Sc2AsSe [#194] by r2SCAN -> total magnetic moment per atom 0.0 μB per atom
CaSiN2 [#9] by r2SCAN+rVV10 -> total magnetic moment per atom 0.0 μB per atom
ScInTe2 (scandium indium telluride) [#166] by r2SCAN -> total magnetic moment per atom 0.0 μB per atom
LaCuO3 (lanthanum copper oxide) [#62] by r2SCAN -> total magnetic moment per atom 0.0 μB per atom
intermetallic RaPt [#194] by r2SCAN -> total magnetic moment per atom 0.0 μB per atom
NaGe2N3 [Cmc21] by r2SCAN+rVV10 -> total magnetic moment per atom 0.0 μB per atom
Na3SbBr6 [R-3] by r2SCAN+rVV10 -> total magnetic moment per atom 0.0 μB per atom
Pb2BiNbO6 (lead bismuth niobium oxide) [#146] by HSE06 -> total magnetic moment per atom 0.0 μB per atom
CaBe2As2 [P-3m1] by HSE06+D3 -> total magnetic moment per atom 0.0 μB per atom
TlBi3O4I2 [#38] by r2SCAN -> total magnetic moment per atom 0.0 μB per atom
Li5BiO5 (lithium bismuth oxide) [#2] by r2SCAN -> total magnetic moment per atom 0.0 μB per atom
Cs2LiAlSb2 (cesium lithium aluminum antimonide) [#72] by r2SCAN+rVV10 -> total magnetic moment per atom 0.0 μB per atom
YbTh(PO4)2 [#7] by r2SCAN -> total magnetic moment per atom 0.0 μB per atom
NaNbBr3Cl5 [#1] by optB86b-vdW -> total magnetic moment per atom 0.0 μB per atom
Li2BiI2 (lithium bismuth iodide) [#164] by r2SCAN+rVV10 -> total magnetic moment per atom 0.0 μB per atom
CsSeCN [#62] by r2SCAN+rVV10 -> total magnetic moment per atom 0.0 μB per atom
Ba2Nb3O7 [P4/mmm] by r2SCAN -> total magnetic moment per atom 0.0 μB per atom
SnTe (tin telluride) [#160] by rev-vdW-DF2 -> total magnetic moment per atom 0.0 μB per atom
RhTe6I3 [R-3c] by r2SCAN+D4 -> total magnetic moment per atom 0.0 μB per atom
CaTbBiTe [P4/mmm] by PBEsol (remark: 4f moments left out) -> total magnetic moment per atom 0.0 μB per atom
LiTa2S4 (lithium tantalum sulfide) [#164] by r2SCAN+rVV10 -> total magnetic moment per atom 0.0 μB per atom
PtTeS [#156] by r2SCAN+rVV10 -> total magnetic moment per atom 0.0 μB per atom
VO(AsO4) [#62] by r2SCAN -> total magnetic moment per atom 0.0 μB per atom
TiMoRu2As2 (titanium molybdenum ruthenium arsenide) [#160] by r2SCAN -> total magnetic moment per atom 0.0 μB per atom